Computed values

- zincblende SiC, nearest-neighbor P_Si–V_C pair, 3C polytype, charge +2, spin 1/2, about C3v symmetry, nucleus: Si with 4 C at 1.88 to 1.91 Å, 6.27 Å from the atom with the most spin, mean of 3 alike: DD-PBE0 on HSE06 geometries integrated spin magnetization in the atom's Voronoi volume 0.005 electrons
- ordered Hf0.5Zr0.5O2 (space group No. 7), nearest-neighbor Al_Hf–Ti_Hf pair, polar orthorhombic phase, Hf and Zr in alternate (001) planes, charge -2, spin 1/2, about C1 symmetry, nucleus: Zr with 7 O at 2.05 to 2.24 Å, 3.39 Å from the atom with the most spin: r2SCAN on HSE06 geometries integrated spin magnetization in the atom's Voronoi volume 0.007 electrons